Al2PAs in #115 by PET-OMat-S (machine-learned potential) -> cell volume per atom 22 Å³/atom
RbCuTiN2 in #115, -0.75% uniaxial strain along [001] by PBEsol (remark: doubtful) -> ⟨ε⊥⟩ 0.063 %
ReMoS2Se2 in #156 by SCAN (remark: doubtful: it includes the strain energy of another functional's geometry) -> ΔEf -0.5 eV per atom
Sr2HfTiO6 in #38 by MACE-MPA-0 (machine-learned potential) -> softest optical mode frequency at q = 0 (negative if unstable) 69.60 cm-1
YInAl2N4 in #8 by PET-OMat-S (machine-learned potential) (remark: without LO-TO splitting) -> maximum zone-center phonon frequency (no LO-TO splitting) 650 cm-1
NaVO2 in C2/m by PBEsol -> mean distance d_avg of the 6 nearest atoms from the V site 2.021 angstrom
TiSn2S3Se3 in #156 by LDA (remark: doubtful: it includes the strain energy of another functional's geometry) -> ΔEf -0.7 eV per atom
TaMo3Se8 in #187 by PBE (remark: doubtful) -> density of states within about 0.4 eV of the Fermi energy 0.199 states/eV per atom